First-principles data

Calculations on the V_As–Sn_Ga center in zinc-blende GaAs (total magnetic moment 0 μB for q = 0 and 1 μB for q = -1) with r2SCAN (remark: the same atoms are lower as another defect; other motions may carry the capture; such barriers missed their lab check, and real ones can be far lower) yield a Marcus barrier for hole capture in charge state -1 of 0.15 eV. Calculations on Au on Si's site next to B on Si's site in diamond cubic Si (Fd-3m) (net spin 1 μB at charge +1 and 2 μB at charge 0) with HISS (remark: the spin is unsure; such barriers missed their lab check, and real ones can be far lower) yield an activation barrier for capture of an electron at charge +1, Marcus model of 2.27 eV and a Marcus barrier for hole capture in charge state 0 of 0.11 eV. With HISS, we obtain for Zn on Al's site next to a vacancy of N in wurtzite AlN (P63mc) (net spin 0 μB at charge 0 and 1 μB at charge -1) (remark: such barriers missed their lab check, and real ones can be far lower) an activation barrier for capture of an electron at charge 0, Marcus model of 0.01 eV. Calculations on the H_i–Li_Ga center in β-Ga2O3 (on Ga bonded to 4 O at 1.84 Å on average, magnetization 2 μB per cell at charge +1 and 1 μB per cell at charge 0) with DD-r2SCAN (remark: such barriers missed their lab check, and real ones can be far lower) yield an activation barrier for capture of an electron at charge +1, Marcus model of 0.98 eV. With r2SCAN, we obtain for the Ag_Hf defect in HfZrO4 (Pc, no. 7) (total magnetic moment 1 μB for q = -2 and 0 μB for q = -3) (remark: the host also self-traps holes; such barriers missed their lab check, and real ones can be far lower) a Marcus barrier for hole capture in charge state -3 of 0.46 eV. Calculations on the Re_Mg defect in MgO (Fm-3m, no. 225) (total magnetic moment 3 μB for q = +2 and 2 μB for q = +1) with DD-r2SCAN (remark: the carrier changes its orbital on the way; such barriers missed their lab check, and real ones can be far lower) yield an activation barrier for capture of an electron at charge +2, Marcus model of 1.32 eV, a classical thermal barrier for hole capture from the 1D configuration-coordinate model, starting charge state +1 of 2.49 eV and a Marcus barrier for hole capture in charge state +1 of 2.29 eV. With HISS, we obtain for the Cu_i–La_Hf center in monoclinic HfO2 (total magnetic moment 1 μB for q = +1 and 0 μB for q = 0) (remark: one vibration describes it poorly; the host also self-traps holes; such barriers missed their lab check, and real ones can be far lower) a Marcus barrier for hole capture in charge state 0 of 0.31 eV. Calculations on Cl on C's site next to vanadium (V, which isn't a vacancy) on Si's site in 4H-SiC (P63mc) (on the quasi-cubic site of C and the quasi-cubic site of Si, net spin 2 μB at charge +2 and 3 μB at charge +1) with HISS (remark: the spin is unsure; other motions may carry the capture; the carrier moves to other atoms on the way, and a lower barrier may exist; such barriers missed their lab check, and real ones can be far lower) yield an activation barrier for capture of an electron at charge +2, Marcus model of 0.10 eV.